DFT results

HfWRuC in P-6m2, #187, substitutional Mo on the W site (Mo_W), 1 in every 8 substituted | OFR2 (remark: doubtful: it includes the strain energy of another functional's geometry) | substitution energy 0.0 eV
BaSiO3 in P212121, Se substituting for O (site 2 of 3), 1 in 24 | LDA (remark: doubtful: it includes the strain energy of another functional's geometry) | substitution energy 4.2 eV
Pd13Cu3 in Amm2, #38, substitutional Li on the Pd site (Li_Pd) (site 3 of 7), 1 in every 26 substituted | PBEsol | substitution energy -0.9 eV
Hf3Sb in P1, #1, substitutional Bi on the Sb site (Bi_Sb), 1 in every 8 substituted | HSE06 (remark: doubtful: it includes the strain energy of another functional's geometry) | substitution energy 1.1 eV
PtAg3 in Pm-3m, #221, substitutional Cd on the Ag site (Cd_Ag), 1 in every 24 substituted | HSE06 | substitution energy -0.9 eV
Pd3B in Pnma, Co substituting for Pd (14-fold site), 1 in 24 | HSE06 | substitution energy 0.5 eV
chalcopyrite CdSnP2, substitutional Se on the Sn site (Se_Sn), 1 in every 8 substituted | r2SCAN | substitution energy 2.6 eV
Mg2RhBiO6 in R3, #146, substitutional Pt on the Rh site (Pt_Rh), 1 in every 4 substituted | r²SCAN-L (remark: doubtful: it includes the strain energy of another functional's geometry) | substitution energy 1.0 eV
Hf4MoC3N2 in R-3m, #166, substitutional O on the N site (O_N), 1 in every 6 substituted | PBEsol | substitution energy -1.5 eV
BaZn3Al4 in P4/mmm, #123, substitutional Si on the Al site (Si_Al), 1 in every 16 substituted | optB88-vdW (remark: doubtful: it includes the strain energy of another functional's geometry) | substitution energy 0.5 eV
TiS2 in I4_1/amd, #141, substitutional Sb on the Ti site (Sb_Ti), 1 in every 8 substituted | MACE-MPA-0 (machine-learned potential) | substitution energy 3.3 eV
La5Sb3 in P6_3/mcm, #193, substitutional Ga on the Sb site (Ga_Sb), 1 in every 12 substituted | PBEsol | substitution energy 1.9 eV